PET-OMat-S (machine-learned potential) run on Sr2HfSnO6 (space group Fm-3m, no. 225) finished: mean atomic volume = 14.0 Å^3/atom
vdW-DF-cx run on 1T-titanium(IV) selenide, +0.5% biaxial strain in the (0001) plane (remark: without LO-TO splitting) finished: top zone-centre optical mode = 291 cm⁻¹
MACE-MPA-0 (machine-learned potential) run on CoMnO3 (space group R-3, no. 148), -1.6% biaxial strain in the (0001) plane (remark: not the ground state) finished: mean atomic volume = 10.2 Å^3/atom
SCAN run on ordered Mg0.25Zn0.75O (space group Pmm2, no. 25), -1.5% biaxial strain in the (001) plane finished: mean atomic volume = 11.7 Å^3/atom
PBEsol run on marcasite-type iron diselenide finished: bulk modulus B = 139 GPa; vs experiment: bulk modulus = 114.1 GPa (marcasite, single crystal, 298 K, third-order Birch-Murnaghan fit, K0' fixed at 4.6, single-crystal X-ray diffraction)
PET-OMAD-S (machine-learned potential) run on CsPbClI2 (space group Pmmm, no. 47), at 1 GPa finished: mean atomic volume = 39.8 Å^3/atom
PBEsol run on FeCoO4, sheet, +1% biaxial strain in its plane finished: mean NN distance = 1.861 Å, thickness d from the bottommost to the topmost atom = 1.884 Å, longest O bond length in the first coordination shell = 1.875 Å
PBEsol run on Bi5SbS9, two-dimensional crystal, +3% biaxial strain in its plane finished: IP = 6.19 eV
PET-OMAD-S (machine-learned potential) run on MgCdZnTe3 (space group P3m1) finished: G_VRH = 14.97 GPa, aggregate Young's modulus Y (VRH) = 39.92 GPa, elastic constant C11 = 63.08 GPa, elastic constant C12 = 29.98 GPa, elastic constant C13 = 25.76 GPa, elastic constant C33 = 70.70 GPa
PBE run on ordered In0.375Ga0.5Al0.125As (space group Pm, no. 6) finished: mean atomic volume = 25.8 Å^3/atom
PET-OMat-S (machine-learned potential) run on Hf6CoNi3Si6 (space group Cm, no. 8), -1.5% biaxial strain in the (001) plane finished: mean atomic volume = 15.0 Å^3/atom
PBEsol run on Ga3P2As (space group Imm2, no. 44) finished: mean atomic volume = 20.9 Å^3/atom